crystal & system & theory & remark & ligand uptake energy (negative = exothermic) [eV] \\
\hline
non-crystalline HfF4 & reaction HfI2* + F* + HI(g) → HfI3* + HF(g) at a top Hf atom (originally bonded to 6 F), 1.39 nm^2 surface supercell & ωB97M-V//r²SCAN+rVV10 & not checked against measurements; a state may be metastable; one site of one small amorphous model & 0.60 \\
Ga2O3(010) (β phase, bare surface) & reaction GaCl3* + NH3(g) → GaCl3(NH3)* at a top Ga atom (originally bonded to 3 O), 1.37 nm^2 surface supercell & r²SCAN+rVV10 & not checked against measurements; a state may be metastable; the surface is metastable, as it has a lower form & -0.81 \\
amorphous Al2O3 with 7.2 F per nm² & reaction Al(acac)2* + F* + Sn(acac)2(g) → Al(acac)3* + SnF(acac)(g) at a top Al atom (originally bonded to 2 O and 2 F), 1.11 nm² cell & ωB97M-V//r²SCAN+rVV10 & not checked against measurements; a state may be metastable; crowded by its periodic images; one patch of a glass that a learned potential made; the surface is metastable, as it has a lower form & 0.29 \\
(10-14) surface of NiCl2 with one extra NiCl2 unit & reaction Ni(py)* + pyridine(g) → Ni(py)2* (py = pyridine) at the added Ni atom (originally bonded to 4 Cl), 1.44 nm^2 surface supercell & HSE06-D3(BJ)//r²SCAN+rVV10 & not checked against measurements & -1.07 \\